Crystal, Case, Theory, r(Pb-Cl) (center to ligand) [Å], Bond angle ∠(Cl–Pb–Cl) [degrees]
gaseous PbCl2⁺, "doublet, cation of: lead dichloride", ωB97X-D3(BJ), 2.519, 63